Calculations on tetragonal Ta4Nb4NiPd3 (No. 107) with MACE-MPA-0 (machine-learned potential) yield a formation energy of -0.24 eV/atom.
Calculations on monoclinic ordered BeZn0.5Cd0.5S2 (No. 7) with SevenNet-0 (machine-learned potential) yield a bulk modulus of 69 GPa.
With HSE06, we obtain for tetragonal LaZn2Sb (No. 123) a calculated band gap of 0.00 eV.
Calculations on trigonal ordered Ga0.75Al0.25P0.25As0.75 (No. 156) ((0001) biaxial strain, ε = +1%) with AM05 yield a calculated smallest direct gap of 0.720 eV.
Calculations on tetragonal Ag2GaSn (No. 123) with SCAN+rVV10 yield a calculated band gap of 0.00 eV.
Calculations on monoclinic ordered Ga0.5Al0.5As (No. 12) with SCAN (remark: doubtful: it includes the strain energy of another functional's geometry) yield a formation energy of -0.29 eV/atom.
With r2SCAN-L, we obtain for tetragonal K2TiWN4 (No. 82) a volume of 17.4 Å³/atom.
With PBEsol, we obtain for tetragonal HfVPd2Si4 (No. 123) a bulk modulus of 169 GPa.
Calculations on cubic NiCo3 (No. 221) with WC yield a density of states within about 0.2 eV of the Fermi level of 1.101 states/eV per atom, a mean Fermi velocity of 3.131 10⁵ m/s, a spin polarisation near the Fermi level of -71.83 % and a largest spin moment on one atom of 1.715 μB.
With TM, we obtain for cubic ScAgPb (No. 216) a density of states within about 0.2 eV of the Fermi level of 0.183 states/eV per atom and a mean Fermi velocity of 3.854 10⁵ m/s.
With r²SCAN, we obtain for tetragonal TiMnRu2 (No. 123) a volume of 13.9 Å³/atom.
Calculations on tetragonal Sc2TiSiC (No. 123) (with the lattice vectors of Sc2TiGaC) with TASK yield a density of states within about 0.2 eV of the Fermi level of 0.622 states/eV per atom.